Calculated properties

Q: What does LAK on r2SCAN geometries give for an In atom (bonded to 6 O at 2.12 to 2.29 Å) in amorphous In-Ga-Zn oxide (In:Ga:Zn = 4:1:1) (defect-free, quenched sample 7) (remark: such values missed their lab check, which had only other elements; a learned potential made the glass)?
A: The ¹¹⁵In NMR quadrupolar coupling parameter C_Q is -181 MHz.

Task: estimate the r²SCAN result for an In atom (bonded to 6 O; 3.72 Å from the defect) at interstitial H (charge -1; as a hydroxyl; nearest metals In at 2.7 Å, Zn at 2.7 Å, Zn at 2.7 Å, Ga at 2.9 Å and Zn at 3.0 Å) in amorphous indium gallium zinc oxide with an atomic ratio of In:Ga:Zn = 2:1:2 (remark: such values missed their lab check, which had only other elements; a learned potential made the glass; metals trap two of the electrons, and in HSE06 such forms are almost never as stable as charge +1; includes a lasting rearrangement of the glass; the sign means little, as η is near 1).
Answer: ¹¹⁵In NMR quadrupolar coupling parameter C_Q -276 MHz and asymmetry parameter of the nuclear quadrupole interaction 0.95

Task: estimate the HSE06 on r2SCAN geometries result for an In atom (bonded to 5 O; 2.57 Å from the defect) at interstitial H (charge +1; as a hydroxyl; nearest metals In at 2.5 Å, In at 2.5 Å, In at 2.6 Å, In at 2.7 Å and In at 3.5 Å) in amorphous ternary oxide containing indium and zinc in a mole ratio of 1 to 2 (remark: such values missed their lab check, which had only other elements; a learned potential made the glass; includes a lasting rearrangement of the glass; the sign means little, as η is near 1).
Answer: ¹¹⁵In NMR quadrupolar coupling parameter C_Q -211 MHz

Task: estimate the r²SCAN result for an In atom (bonded to 6 O; 3.64 Å from the defect) at an O vacancy holding one H (charge +1; as H on metal; the missing O was bonded to 2 In and 2 Zn; nearest metals Zn at 1.9 Å, In at 2.1 Å, In at 2.2 Å, Zn at 2.3 Å and Zn at 3.0 Å) in amorphous In-Zn oxide (In:Zn = 1:1) (remark: such values missed their lab check, which had only other elements; a learned potential made the glass).
Answer: ¹¹⁵In NMR quadrupolar coupling parameter C_Q 145 MHz and asymmetry parameter of the nuclear quadrupole interaction 0.54

Q: What does LAK on r2SCAN geometries give for an In atom (bonded to 6 O at 2.06 to 2.64 Å) in amorphous In-Ga oxide (In:Ga = 2:1) (defect-free, quenched sample 7) (remark: such values missed their lab check, which had only other elements; a learned potential made the glass)?
A: The ¹¹⁵In NMR quadrupolar coupling parameter C_Q is 236 MHz.

Task: estimate the r²SCAN result for an In atom (bonded to 5 O; to 6 O without the defect; 2.38 Å from the defect) at an O vacancy with one H 2.5 Å away (charge -1; as H on metal; the missing O was bonded to 3 In and 1 Ga; the metals nearest to the vacant site are Ga at 1.6 Å, In at 2.1 Å, In at 2.2 Å, In at 2.4 Å and In at 3.6 Å) in amorphous indium gallium zinc oxide with an atomic ratio of In:Ga:Zn = 10:1:1 (remark: such values missed their lab check, which had only other elements; a learned potential made the glass; the structure isn't a minimum in HSE06; metals trap two of the electrons, and in HSE06 such forms are almost never as stable as charge +1; the sign means little, as η is near 1).
Answer: ¹¹⁵In NMR quadrupolar coupling parameter C_Q 245 MHz and asymmetry parameter of the nuclear quadrupole interaction 0.98

Task: estimate the r²SCAN result for an In atom (bonded to 5 O; to 6 O without the defect; 2.33 Å from the defect) at an O vacancy (charge +2; the missing O was bonded to 3 In; nearest metals In at 2.1 Å, In at 2.3 Å, In at 2.4 Å, In at 3.0 Å and In at 3.2 Å) in amorphous indium gallium zinc oxide with an atomic ratio of In:Ga:Zn = 5:1:6 (remark: such values missed their lab check, which had only other elements; a learned potential made the glass).
Answer: ¹¹⁵In NMR quadrupolar coupling parameter C_Q -242 MHz and asymmetry parameter of the nuclear quadrupole interaction 0.40

Q: What does HSE06 on r2SCAN geometries give for an In atom (bonded to 6 O; 3.12 Å from the defect) at an O vacancy (charge +2; the missing O was bonded to 3 In; nearest metals In at 2.2 Å, In at 2.3 Å, In at 2.4 Å, In at 3.1 Å and In at 3.2 Å) in amorphous In₂O₃ (remark: such values missed their lab check, which had only other elements; a learned potential made the glass)?
A: The ¹¹⁵In NMR quadrupolar coupling parameter C_Q is -77 MHz.